DFT results

crystal & space group & case & experiment & method & result \\
\hline
ordered Zr$_{0.5}$Ti$_{0.5}$NBr & P2/c & - & - & r²SCAN+rVV10 & density ρ 4.55 g/cm3; ΔE vs. competing phases 38 meV per atom; E$_{coh}$ 5.66 eV/atom \\
AlMoB MAB phase & - & - & density 6.373 g/cm³ & PBE & density ρ 6.32 g/cm3; E$_{coh}$ 5.78 eV/atom; total density of states (TDOS) at E$_F$ 0.23 per eV per atom \\
Ni$_2$LaSi$_2$ & I4/mmm & - & - & r²SCAN & net magnetic moment μ 0.00 μB per atom \\
(001) RhSrNaSi surface & P4/nmm & - & - & r²SCAN+rVV10 & E$_{surf}$ 0.39 J/m2 \\
B in Si(001) under −2% strain exposed to I at Δμ_I = −0.32 eV & - & - & - & r²SCAN & surface free energy 0.711 J/m2; clearing potential Δμ$_{clear}$ -1.05 eV; margin to a phase boundary 0.61 eV; energy change on segregation 0.200 eV \\
HgAu$_2$Zr & Fm-3m & - & - & r²SCAN & cell volume per atom 19.2 Å³ per atom \\
(100) NiSrGe surface & Pnma & spin polarization neglected & - & r²SCAN & E$_{surf}$ 0.86 J/m2 \\
AgLuTe$_2$ & P3m1 & - & density 8.06 g/cm³ (trigonal, CuScS2 type, X-ray) & r²SCAN & density ρ 7.19 g/cm3; ΔE vs. competing phases 26 meV per atom; E$_{coh}$ 3.91 eV/atom \\